cubic perovskite BaNpO3
functional: r2SCAN+U
hull distance: 45 meV per atom
mass per unit volume: 8.00 g/cm3

KLiPu2O4 (Cmcm, No. 63)
functional: r2SCAN+U
hull distance: 10 meV per atom
mass per unit volume: 7.93 g/cm3